Simulation summary

r2SCAN predicts that the (001) surface plane of CrMnB2 [No. 38] has a specific surface energy of 2.60 J m⁻².
r2SCAN+U gives FeVSbO6 [No. 102] an average volume per atom of 10.6 Å^3/atom.
r2SCAN gives the (110) surface plane of Sc4TiN5 [No. 139] a specific surface energy of 1.32 J m⁻².
r2SCAN predicts that the (201) surface plane of Al2TeSe2 [No. 9] has a specific surface energy of 0.32 J m⁻².